Simulation summary

Task: estimate the result of a mean-field microkinetic model on optB88-vdW//rev-vdW-DF2 (worse than guessing on published processes) for thermal ALD of Cu on Cu(111) from [Cu(Me-amd)]2, then CH3CH2OH (doses: 10 Pa for 2 s then 100 Pa for 10 s, with 5 s purges, Me-amd: N,N'-dimethylacetamidinate) (remark: this model missed its lab check; the precursor already loosens a ligand as it lands; the model has no sink for the precursor's carbon, so any that stays limits growth; unlimited, CVD-like growth from an endless supply of gas).
Answer: net Cu GPC at 300 °C 5800 atoms/nm² and net Cu GPC at 400 °C 170000 atoms/nm²